Simulation summary

CdZnC₂N₄ (R3̄m, No. 166), superlattice period 2 + 2 by BEEF-vdW -> median energy of the optical transitions 6.596 eV